First-principles data

With r²SCAN, we obtain for CaYB4 [P6/mmm] a phonon-limited resistivity at 300 K of 32 μΩ cm. With r²SCAN, we obtain for trigonal AuPdV2S4 [P-3m1] (remark: doubtful) a phonon-limited resistivity at 300 K of 106 μΩ cm. Calculations on hexagonal Nb3Mo2N5 [P-6m2] with r²SCAN yield a phonon-limited resistivity at 300 K of 99 μΩ cm. Calculations on trigonal Al3Pt2 [P-3m1] with GGA-PBEsol yield a phonon-limited resistivity at 300 K of 6 μΩ cm. Calculations on tetragonal ZnRhIrTa [I-4m2] with GGA-PBEsol yield a phonon-limited resistivity at 300 K of 11 μΩ cm. With GGA-PBEsol, we obtain for ZrV2N [P4/nmm] (on the lattice of ZrTa2N) (remark: doubtful) a phonon-limited resistivity at 300 K of 130 μΩ cm. Calculations on AgCu3Pt2 [P3m1] with GGA-PBEsol yield a phonon-limited resistivity at 300 K of 3 μΩ cm. Calculations on tetragonal TiHfSi [I4/mmm] with GGA-PBEsol yield a phonon-limited resistivity at 300 K of 32 μΩ cm. With r²SCAN, we obtain for ZrTiMoCu [F-43m] a phonon-limited resistivity at 300 K of 22 μΩ cm. With r²SCAN, we obtain for tetragonal AlPtSi [P4/nmm] (in the PtGaSi lattice) a phonon-limited resistivity at 300 K of 14 μΩ cm. With r²SCAN, we obtain for tetragonal AgPtSr2N [P4/mmm] a phonon-limited resistivity at 300 K of 11 μΩ cm. With r²SCAN, we obtain for TaTi2Ru [P4/mmm] (on the lattice of ZrTi2Ru) a phonon-limited resistivity at 300 K of 41 μΩ cm. Calculations on orthorhombic ordered Nb0.5Ta0.5W0.5Mo0.5 [Cmm2] with r²SCAN yield a phonon-limited resistivity at 300 K of 8 μΩ cm. With GGA-PBEsol, we obtain for infinite-layer CuCaO2 ((110) biaxial strain, ε = +0.8%) a phonon-limited resistivity at 300 K of 7 μΩ cm. With GGA-PBEsol, we obtain for tetragonal CuNbHf [P4/nmm] a phonon-limited resistivity at 300 K of 23 μΩ cm. Calculations on tetragonal Pt2Ta5Zr [P-4m2] with r²SCAN yield a phonon-limited resistivity at 300 K of 112 μΩ cm. Calculations on trigonal In2AgNiPd [P3m1] with GGA-PBEsol yield a phonon-limited resistivity at 300 K of 10 μΩ cm. Calculations on hexagonal In3PdIrTi3 [P-6] with r²SCAN yield a phonon-limited resistivity at 300 K of 135 μΩ cm. With r²SCAN, we obtain for BaPt2In [R-3m] a phonon-limited resistivity at 300 K of 18 μΩ cm. With GGA-PBEsol, we obtain for orthorhombic AuCuRhSc [Pmmm] a phonon-limited resistivity at 300 K of 8 μΩ cm. With r²SCAN, we obtain for rhombohedral AuPd2Sr [R-3m] a phonon-limited resistivity at 300 K of 10 μΩ cm. Calculations on tetragonal Co2HfB2 [I4/mmm] with GGA-PBEsol yield a phonon-limited resistivity at 300 K of 7 μΩ cm. With r²SCAN, we obtain for tetragonal ZnNiIrTa [I-4m2] (remark: doubtful) a phonon-limited resistivity at 300 K of 40 μΩ cm. With r²SCAN, we obtain for tetragonal SnAu2Y [I4/mmm] a phonon-limited resistivity at 300 K of 21 μΩ cm. With GGA-PBEsol, we obtain for HfTaCN [Pmma] (on the lattice of HfZrCN) a phonon-limited resistivity at 300 K of 38 μΩ cm. Calculations on orthorhombic Al2TaHf [Cmmm] with r²SCAN yield a phonon-limited resistivity at 300 K of 18 μΩ cm. With GGA-PBEsol, we obtain for tetragonal Zn2Ru [P4/mmm] a phonon-limited resistivity at 300 K of 16 μΩ cm. Calculations on tetragonal AlGa6La [P4/mmm] with r²SCAN yield a phonon-limited resistivity at 300 K of 19 μΩ cm. With r²SCAN, we obtain for orthorhombic Al2TiSi [Cmcm] (in the ZrAl2Si lattice) a phonon-limited resistivity at 300 K of 43 μΩ cm. With r²SCAN, we obtain for hexagonal Al3AuCu2Zr3 [P-62m] (remark: doubtful) a phonon-limited resistivity at 300 K of 126 μΩ cm. With GGA-PBEsol, we obtain for cubic W2Ta [Fd-3m] (in the TaV2 lattice) a phonon-limited resistivity at 300 K of 72 μΩ cm. With GGA-PBEsol, we obtain for hexagonal GaPt2Zn4Si [P-6m2] a phonon-limited resistivity at 300 K of 13 μΩ cm.